DFT results

ordered SnAs<sub>0.75</sub>P<sub>0.25</sub> (#221), sulfur-on-arsenic substitution (S<sub>As</sub>), 1 of 12 replaced by GGA-PBE -> electronic DOS in a window of about ±0.4 eV centered on the Fermi energy 0.346 states/eV per atom
Ga2SbAs (P-4m2), neutral Sb-on-As antisite, 32-atom cell, from the pure elements by SevenNet-0 (machine-learned potential) -> E<sub>form</sub> 0.43 eV
GaAlO3 (R3c), Zn substituting for Ga, 1 in 8 by GGA-PBEsol (remark: doubtful) -> net spin magnetic moment per cell 1 μB
ReRu<sub>3</sub> (#194), neutral vacancy on the rhenium sublattice (V<sub>Re</sub>), supercell of 24 atoms by r²SCAN -> electronic DOS in a window of about ±0.4 eV centered on the Fermi energy 0.850 states/eV per atom
FeS, gold-on-iron substitution (Au<sub>Fe</sub>) in a sheet, 5.56% Au substitution by DFT-LDA -> WF 4.96 eV
SnSiO4 (Cmmm), Bi substituting for Sn, 1 in 4 by HSE -> calculated maximum gap around the Fermi energy 1.719 eV, calculated HOMO-LUMO energy gap ΔE<sub>HL</sub> 0.000 eV
ordered Mg<sub>5</sub>Al<sub>0.5</sub>In<sub>1.5</sub> (#8) by r²SCAN -> electronic DOS in a window of about ±0.4 eV centered on the Fermi energy 0.342 states/eV per atom
NbW<sub>2</sub>MoSe<sub>8</sub> (#25) by r2SCAN+D3(BJ) -> a 3.342 Å, b-axis length 12.92 Å, lattice parameter c 5.787 Å
TaNbO<sub>5</sub> (#6), neutral vacancy on the oxygen sublattice (V<sub>O</sub>) (site 5 of 5), 28-atom cell, μ<sub>i</sub> = μ<sub>i</sub>(pure element) by WC (remark: doubtful: it includes the strain energy of another functional's geometry) -> E<sub>form</sub> 5.96 eV
Bi<sub>4</sub>SeS<sub>3</sub>Cl<sub>4</sub> (#6) by HSE06@PBE -> calculated band gap 2.32 eV
α′-Ag<sub>3</sub>In (111), film 4.8 angstroms in thickness by GGA-PBEsol -> surface formation energy 0.77 J/m²
wurtzite MgTe (10-10), film 16.0 angstroms in thickness by DFT-LDA -> valence band maximum below the vacuum level 6.10 eV
Ge<sub>2</sub>TiSiN<sub>4</sub>O<sub>2</sub> (#1), carbon-on-nitrogen substitution (C<sub>N</sub>) (site 2 of 4), 25% C substitution by LAK -> net spin magnetic moment per cell 1 μB, max. atomic spin moment m<sub>s</sub> 0.393 μB
ZnCd<sub>2</sub>S<sub>3</sub> (#36) by GGA-PBE -> cell volume per atom 23.9 Å^3/atom
BaZn<sub>2</sub>Ga<sub>2</sub> (#129) by GGA-PBE -> electronic DOS in a window of about ±0.2 eV centered on the Fermi energy 0.473 states/eV per atom
ordered CdSe<sub>0.5</sub>Te<sub>0.5</sub> (#156), arsenic-on-selenium substitution (As<sub>Se</sub>), 1 of 9 replaced by r²SCAN -> energy of substitution 1.98 eV
TiTaGe<sub>2</sub>Si<sub>2</sub> (100) (#5), film 8.6 angstroms in thickness by GGA-PBE -> electronic DOS in a window of about ±0.2 eV centered on the Fermi energy 0.564 states/eV per atom
InSbSeTe<sub>2</sub> (#160) by revPBE+D3(BJ) (remark: doubtful: it includes the strain energy of another functional's geometry) -> E<sub>f</sub> -0.21 eV atom⁻¹
galena (PbS) (Fm-3m), (001) surface, 5.9 Å film by revPBE -> electron affinity χ 2.59 eV; vs lab value: PbS (Fm-3m): electron affinity = 4.6 eV (300 K)
ordered Hf<sub>0.5</sub>Ti<sub>0.5</sub>O<sub>2</sub> (010) (#11), film 5.5 angstroms in thickness by GGA-PBEsol -> calculated lowest direct bandgap 3.646 eV
ordered W<sub>0.6</sub>Mo<sub>0.4</sub> (001) (#12), film 14.9 angstroms in thickness by r²SCAN -> surface formation energy 3.55 J/m²
MoPt<sub>2</sub>Si<sub>3</sub> (#26), neutral vacancy on the platinum sublattice (V<sub>Pt</sub>) (5-fold site), supercell of 24 atoms by r²SCAN -> electronic DOS in a window of about ±0.4 eV centered on the Fermi energy 0.195 states/eV per atom
InAlPSb (P3m1) by HSE -> calculated lowest direct bandgap 0.855 eV
Bi<sub>2</sub>InSb<sub>3</sub>Te<sub>9</sub> (#8), two-dimensional crystal, 2 layers thick by PBE+D3(BJ) -> mean nearest-neighbour distance 3.015 Å, thickness excluding van der Waals radii 17.46 Å, average interlayer distance d 10.02 Å
ordered Sc<sub>0.5</sub>Ga<sub>0.5</sub>N (001) (#227), film 4.4 angstroms in thickness by GGA-PBEsol -> mean nearest-neighbour distance 2.110 Å, distance between the top and bottom atomic planes of the slab 2.264 Å, separation of the closest pair of atoms 2.080 Å
hcp Ag (0001) (#194), film 11.8 angstroms in thickness by r2SCAN+D3(BJ) -> electronic DOS in a window of about ±0.2 eV centered on the Fermi energy 0.274 states/eV per atom
alpha-quartz SiO<sub>2</sub> (#152), neutral vacancy on the silicon sublattice (V<sub>Si</sub>), supercell of 27 atoms by GGA-PBEsol -> average outward relaxation of the first-neighbor shell around the defect -0.151 Å, max. displacement of host atoms 0.535 Å
Hf2Se3S (P-3m1) by PBE+D3(BJ) -> a 7.364 Å, lattice parameter c 6.029 Å, density 7.342 g/cm³, mean nearest-neighbour distance 2.614 Å, mean separation ⟨d⟩ between sulfur and its 3 closest neighbors 2.546 Å
Li<sub>2</sub>AgIn (#216) by GGA-PBEsol -> electronic DOS in a window of about ±0.4 eV centered on the Fermi energy 0.331 states/eV per atom
Al2PAs (R3m) by DFT-LDA -> mean high-frequency relative permittivity 8.939
AlTaN<sub>2</sub>O (010) (#9), film 9.2 angstroms in thickness by B3LYP -> electron affinity χ 3.28 eV
zinc-blende InP (F-43m), (110) surface, 6.3 Å film by GGA-PBE -> surface formation energy 0.63 J/m²; vs lab value: surface energy = 0.86 J/m² ((110) face, fracture surface energy)